Computed values

Task: estimate the HSE06 result for a complex of strontium incorporated on the hafnium sublattice and the oxygen vacancy in monoclinic HfO2 (lowest-energy configuration for each charge state) (remark: not checked against measurements).
Answer: defect relaxation volume for q = 0 8.5 Å³, slope of the defect formation energy versus biaxial strain in the (001) plane (tensile positive) for charge state 0 -161 meV/% and strain coefficient of the formation energy for uniaxial stress along [100], tension positive, charge state q = 0 -42 meV/%

Task: estimate the LDA on r²SCAN+rVV10 geometries result for a ferroelectric Pca2_1 Hf0.5Zr0.5O2(001) film sandwiched between Mo(110) electrodes under short-circuit conditions (8 cation planes thick, ordered alloy, bcc Mo strained to fit the film, abrupt single-domain model, polarization counted from cubic fluorite, with Hf in place of all the outermost cations at its top interface, polarized toward the top interface) (remark: not checked against measurements).
Answer: internal electric field along the film normal (positive along the polarization) -0.2 MV/cm

Task: estimate the r²SCAN result for the complex of O with a Si dangling bond (three Si neighbors) in the vicinity of the Si(001)/HfSiO4 interface (bottom interface Si(001)/HfSiO4, no. 2, 0.6 Å on the Si side) (remark: one site in one model; one charge is only metastable; a lower structure may be missing; the passivant also bonds to other atoms; the defect moves or rebonds away from this site; includes a wider rearrangement of the stack; the same calculation in HSE06 missed its lab check).
Answer: thermodynamic transition level ε(0/-1) relative to the Si valence band maximum -0.55 eV

Q: What does ωB97X-D3(BJ) give for the transition state of the gas-phase protolysis Ni(CH2CHCH2)Cp + CH3SH → Ni(CH2CHCH2)(CH3S) + CpH (singlet path)?
A: The d(H–C) of the forming bond is 1.32 Å and the Mayer bond order of the developing hydrogen–carbon bond is 0.50.

Q: What does HSE06//r²SCAN+rVV10 give for the reaction Cl(g) → Cl(surface) on (100) surface of Si0.5Ge0.5, reconstructed p(2×2) with buckled dimers and initially bare, after adsorbing 1.6 Cl per square nanometre (lateral cell area of 1.23 nm²) (remark: r2SCAN+rVV10 missed its lab check on metals; one random arrangement of the alloy)?
A: The average reaction energy from zero to this coverage is -3.69 eV.

Q: What does r²SCAN ΔSCF on r²SCAN+rVV10 geometries give for a surface Mo atom (bonded to 10 Mo, and to Mo of the adsorbate; 0.1 Å above the adsorbate-free surface's top heavy atom) beside intact adsorbed Mo(C6H6)2 on clean Mo(110) (areal coverage of 0.89 per square nanometer) (remark: its lab check passed, but had no case like this; partly dissociated, with a bond stretched by over 18%)?
A: The EB(Mo 3d5/2) (EF = 0, calibrated to one experimental line) is 227.71 eV, the XPS chemical shift of Mo 3d5/2 from the substrate component is -0.18 eV, the initial-state part of BE(Mo 3d5/2) − BE(substrate Mo 3d5/2) is -0.15 eV and the screening component of the substrate-referenced molybdenum 3d5/2 binding-energy shift is -0.03 eV.

Q: What does HSE06 give for a gallium vacancy near the interface of Al2SiO5 with the (0001) surface of GaN (0.8 Å deep in GaN from interface 1, the Ga-polar (0001) face of GaN in contact with Al2SiO5, coordinated by 3 N and 1 O) (remark: one site in one model; a metastable level; the defect moves or rebonds away from this site; includes a wider rearrangement of the stack; not converged with the cell's size; a broken-symmetry spin state; this method missed its lab check)?
A: The Fermi level position above the GaN VBM where the stable charge state changes between +3 and 0 is 1.37 eV.

Q: What does harmonic transition-state theory on optB88-vdW//rev-vdW-DF2 give for dmap + HCOOH → Hdmap + HCOO, all adsorbed on Ni(111) (Hdmap: 1-dimethylamino-2-propanol, dmap: 1-dimethylamino-2-propoxide) (remark: the same calculation in rev-vdW-DF2 missed its lab check on barriers; no saddle was found on the path)?
A: The log10 of the forward rate constant in site⁻¹ s⁻¹ at 200 °C and unit coverages is 8.4, the log10 of the forward rate constant in site⁻¹ s⁻¹ at 300 °C and unit coverages is 9.2, the log10 of the forward rate constant in site⁻¹ s⁻¹ at 400 °C and unit coverages is 9.8 and the log₁₀(k_−1/s⁻¹), reverse step, per site with θ = 1 for each reacting adsorbate, T = 300 °C is 9.4.